Calculated properties

| Compound | Symmetry | Case | observed | Method | Result |
|---|---|---|---|---|---|
| ordered NaCl0.5Br0.5 | P4/mmm | - | - | r²SCAN | theoretical smallest valence-to-conduction band gap at the same k-point 5.442 eV |
| I8BrCl3 | P1 | (100) biaxial strain, ε = -2.25% | - | mTASK | theoretical smallest valence-to-conduction band gap at the same k-point 2.144 eV |
| Ca2C3 | C2/m | - | - | HISS | theoretical smallest valence-to-conduction band gap at the same k-point 2.351 eV |
| Au2SiS3 | Cc | - | - | HSE06 | theoretical smallest valence-to-conduction band gap at the same k-point 3.179 eV; hole effective mass m_h* harmonically averaged over directions 0.730 m0; shear modulus (VRH average) 12.42 GPa; Hill-averaged Young's modulus 29.06 GPa; Poisson's ratio (Voigt–Reuss–Hill average) 0.170; speed of sound (longitudinal, polycrystalline) 2.275 km s⁻¹ |
| AlB2PAs2 | Imm2 | -2% axial strain in the [010] direction | - | GW (G₀W₀@PBE) | theoretical smallest valence-to-conduction band gap at the same k-point 1.927 eV |
| TiSi3O8 | C2/m | - | - | mTASK | theoretical smallest valence-to-conduction band gap at the same k-point 2.993 eV |
| ordered Sc0.25In0.25Ga0.5N | P3m1 | external pressure of 4.5 GPa | - | HSE06 | theoretical smallest valence-to-conduction band gap at the same k-point 2.325 eV |
| tin cadmium selenide (SnCdSe2) | P-4m2 | - | - | CAM-B3LYP | theoretical smallest valence-to-conduction band gap at the same k-point 3.366 eV |
| Sc2Se3 | Immm | -0.5% uniaxial strain along [010] | unstrained Sc2Se3 (Fddd): band gap = 2.13 eV | HSE06 | theoretical smallest valence-to-conduction band gap at the same k-point 2.208 eV |
| magnesium lead sulfide (Mg2PbS3) | P-3m1 | - | - | r²SCAN | theoretical smallest valence-to-conduction band gap at the same k-point 2.458 eV |
| ordered PbS0.4Se0.4Te0.2 | R3m | -1% axial strain in the [0001] direction | - | HSE06 | theoretical smallest valence-to-conduction band gap at the same k-point 0.840 eV; strain energy 0.459 meV/atom; axial stress under uniaxial loading (tensile positive) -0.499 GPa |
| wurtzite Si0.5Ge0.5 | P63mc | +1.2% shear deformation between [11-20] and [0001] | - | HSE06 | theoretical smallest valence-to-conduction band gap at the same k-point 1.060 eV; strain energy 0.489 meV/atom; shear stress 0.611 GPa |
| ordered Sr0.5Ca0.5O | R-3m | (11-20) biaxial strain, ε = -4.5% | - | PBEsol | theoretical smallest valence-to-conduction band gap at the same k-point 3.233 eV |
| InGa2AlSb4 | P3m1 | - | - | evGW0@r2SCAN | theoretical smallest valence-to-conduction band gap at the same k-point 0.733 eV |
| cesium calcium cadmium sulfide (Cs2CaCd2S4) | C2/m | at the lattice parameters of Cs2CaCd2Se4 | - | evGW0@r2SCAN | theoretical smallest valence-to-conduction band gap at the same k-point 3.395 eV |
| stannite Cu2ZnSnS4 | - | - | - | HSE06 | theoretical smallest valence-to-conduction band gap at the same k-point 1.163 eV |